Computed values

We ran HSE06 on sodium on the gallium site in gallium nitride (charge 0, spin 1, about Cs symmetry, nucleus: Ga with 4 N at 1.89 to 1.98 Å, 4.8 Å from the atom with the most spin, mean of 3 alike) (remark: the isotropic part lacks core polarization) and found that its smallest-magnitude principal value of the ⁶⁹Ga hyperfine tensor is -5.20 MHz, its intermediate-magnitude principal value of the ⁶⁹Ga hyperfine tensor is -6.04 MHz and its principal value of A(⁶⁹Ga) with the greatest magnitude is -6.36 MHz.

When magnesium on the gallium site in beta-gallium oxide (C2/m) (charge +1, spin 1, on the Ga site with 6 O at a mean 2.00 Å, about C1 symmetry, nucleus: Ga with 4 O at 1.81 to 1.92 Å, 1.92 Å from the atom with the most spin) is calculated with HSE06 (remark: the isotropic part lacks core polarization), the smallest-magnitude principal value of the ⁶⁹Ga hyperfine tensor is -37.1 MHz, the intermediate-magnitude principal value of the ⁶⁹Ga hyperfine tensor is -39.4 MHz and the principal value of A(⁶⁹Ga) with the greatest magnitude is -41.0 MHz.

When lithium on the zinc site in IGZO (P2/m) (Ga and Zn ordered in rows, charge 0, spin 1/2, about C1 symmetry, nucleus: Ga with 5 O at 1.87 to 2.12 Å, 1.91 Å from the atom with the most spin) is calculated with HSE06 (remark: the isotropic part lacks core polarization), the smallest-magnitude principal value of the ⁶⁹Ga hyperfine tensor is -80.7 MHz, the intermediate-magnitude principal value of the ⁶⁹Ga hyperfine tensor is -82.2 MHz and the principal value of A(⁶⁹Ga) with the greatest magnitude is -84.8 MHz.